| formula | theory | minimum atom–atom separation across the interface [Å] |
|---|---|---|
| I-42d ZnSnAs2(100) on F-43m CuI(100), fit 2 | r²SCAN+rVV10 | 2.30 |